rev-vdW-DF2 predicts that SiO on Rh(111) has a shortest Si–Rh bond length between adsorbate and surface of 2.36 angstrom and a d(O–Si) in the adsorbate of 1.54 angstrom.